First-principles data

Crystal, Space group, Case, Theory, Result, observed
BaCdFeH6, F-43m, -, PBEsol, "frequency of the lowest Γ-point optical mode (negative values denote imaginary frequencies) 32.60 1/cm; orientationally averaged electronic relative permittivity εr,∞ 7.486", -
L10 PtPd, -, -0.5% biaxial strain in the (001) plane, MACE-MPA-0 (machine-learned potential), frequency of the lowest Γ-point optical mode (negative values denote imaginary frequencies) 125.6 1/cm, -
MgGeSi₂N₄, No. 82, -, MACE-MPA-0 (machine-learned potential), frequency of the lowest Γ-point optical mode (negative values denote imaginary frequencies) 69.24 1/cm, -
indium(III) phosphide, No. 186, on the lattice of InAs, r2SCAN, frequency of the lowest Γ-point optical mode (negative values denote imaginary frequencies) 59.55 1/cm, -
Hf₄TiC₂N₃, No. 160, -, PET-MAD-S 1.6 (machine-learned potential), frequency of the lowest Γ-point optical mode (negative values denote imaginary frequencies) 78.12 1/cm, -
InBSb₂, No. 8, -, MACE-MPA-0 (machine-learned potential), frequency of the lowest Γ-point optical mode (negative values denote imaginary frequencies) 47.05 1/cm, -
SnSi3Ge4, P-4m2, -, PBE, frequency of the lowest Γ-point optical mode (negative values denote imaginary frequencies) 54.99 1/cm, -
zirconium titanate, No. 119, -1% biaxial strain in the (001) plane, PBEsol+D3(BJ)-ATM, "frequency of the lowest Γ-point optical mode (negative values denote imaginary frequencies) -74.29 1/cm; orientationally averaged electronic relative permittivity εr,∞ 5.545; static refractive index n(0) averaged over directions 2.355; optical birefringence (extraordinary minus ordinary) -0.157", "ZrTiO4 (Pbcn): refractive index 2.2 (film, at 500 nm)"